| crystal | space group | case | method | remark | substitution energy [eV] |
|---|---|---|---|---|---|
| zinc(II) oxide | No. 216 | Ag atom occupying a Zn lattice site, 1 in 16 | WC | doubtful: it includes the strain energy of another functional's geometry | 4.07 |
| TaMo3Se6Te2 | No. 156 | Sb atom occupying a Mo lattice site (site 2 of 3), 1 in 9 | r2SCAN | doubtful: it includes the strain energy of another functional's geometry | 3.67 |